Computed values

HfAu2Zn (P4/mmm) was studied in DFT (r2SCAN), where its interband ε2 (0.5 eV) equals 29, its interband ε2 (0.75 eV) equals 38, its interband ε2 (1 eV) equals 36, its interband ε2 (1.25 eV) equals 29, its interband ε2 (1.5 eV) equals 20 and its interband ε2 (2 eV) equals 8.0. Within DFT (r2SCAN), the Mg-Rh-Pd compound Mg6RhPd5 (Cmmm) is found to have an interband ε2 (3 eV) of 7.0 and an interband ε2 (5 eV) of 4.3. yttrium rhodium antimonide (Y2Rh2Sb) (Immm) was studied in DFT (r2SCAN), where its interband ε2 (3 eV) equals 16 and its interband ε2 (5 eV) equals 8.5. Within DFT (r2SCAN), the Nb-In-Sn compound Nb6InSn (Pm-3) is found to have an interband ε2 (0.5 eV) of 104, an interband ε2 (0.75 eV) of 47, an interband ε2 (1 eV) of 28, an interband ε2 (1.25 eV) of 32, an interband ε2 (1.5 eV) of 32 and an interband ε2 (2 eV) of 26.